{"compound": "intermetallic Y6CoSn2", "space_group": "Imm2", "method": "r2SCAN", "N(E_F) with SOC [per eV per atom]": 0.39}
{"compound": "Hf4MnSb2 (hafnium manganese antimonide)", "space_group": "I4/mcm", "method": "r2SCAN", "N(E_F) with SOC [per eV per atom]": 0.54}
{"compound": "Au3Zn", "space_group": "Cmce", "method": "r2SCAN", "N(E_F) with SOC [per eV per atom]": 0.20}
{"compound": "BaPa4O10 (barium protactinium oxide)", "space_group": "R-3m", "method": "r2SCAN", "N(E_F) with SOC [per eV per atom]": 0.50}
{"compound": "La2Au3", "space_group": "Cmcm", "method": "r2SCAN", "N(E_F) with SOC [per eV per atom]": 0.76}
{"compound": "intermetallic Pd4Cu3Bi", "space_group": "P4/mmm", "method": "r2SCAN", "N(E_F) with SOC [per eV per atom]": 0.35}
{"compound": "Pd3Au5", "space_group": "Cmmm", "method": "r2SCAN", "N(E_F) with SOC [per eV per atom]": 0.34}
{"compound": "MnInSn2Se4 (manganese indium tin selenide)", "space_group": "P2/m", "method": "r2SCAN+rVV10", "N(E_F) with SOC [per eV per atom]": 0.24}
{"compound": "La2W2N5H", "space_group": "Amm2", "method": "r2SCAN", "N(E_F) with SOC [per eV per atom]": 0.25, "spin-orbit-corrected cohesive energy E_coh [eV atom⁻¹]": 6.03}
{"compound": "ordered Hf1.5Zr0.5InC", "space_group": "P3m1", "method": "r2SCAN", "N(E_F) with SOC [per eV per atom]": 0.24}
{"compound": "intermetallic Sr3Mg7Au4", "space_group": "C2/m", "method": "r2SCAN", "N(E_F) with SOC [per eV per atom]": 0.52}
{"compound": "intermetallic Ta2RuPt", "space_group": "C2/m", "method": "r2SCAN", "N(E_F) with SOC [per eV per atom]": 0.68, "spin-orbit-corrected cohesive energy E_coh [eV atom⁻¹]": 7.06}
{"compound": "intermetallic TiW", "space_group": "P21/m", "method": "r2SCAN", "N(E_F) with SOC [per eV per atom]": 1.32, "spin-orbit-corrected cohesive energy E_coh [eV atom⁻¹]": 6.08}
{"compound": "Nb2WSi6 (niobium tungsten silicide)", "space_group": "C222", "method": "r2SCAN", "N(E_F) with SOC [per eV per atom]": 0.28, "spin-orbit-corrected cohesive energy E_coh [eV atom⁻¹]": 5.79}
{"compound": "intermetallic VW2Al8", "space_group": "C2/m", "method": "r2SCAN", "N(E_F) with SOC [per eV per atom]": 0.40, "spin-orbit-corrected cohesive energy E_coh [eV atom⁻¹]": 4.63}
{"compound": "intermetallic Au4GaSn", "space_group": "C2/m", "method": "r2SCAN", "N(E_F) with SOC [per eV per atom]": 0.30}